Computed values

alpha-TiNBr by DFT (r2SCAN) -> electronic dielectric constant 7.79
cubic Ba₂Si in Fm3̄m, cubic by hybrid DFT (HSE06) -> electronic dielectric constant 11.14, frequency of the lowest-lying optic mode at the zone centre 79 cm^-1, highest Γ-point phonon frequency including LO–TO splitting 200 cm^-1
kesterite Na₂ZnSnS₄ by DFT (r2SCAN) -> electronic dielectric constant 4.33, frequency of the lowest-lying optic mode at the zone centre 89 cm^-1, highest Γ-point phonon frequency including LO–TO splitting 382 cm^-1, mean polar phonon frequency 191 cm^-1
rhombohedral PbGeTe₂ in R3m, rhombohedral by DFT (r2SCAN) -> electronic dielectric constant 30.69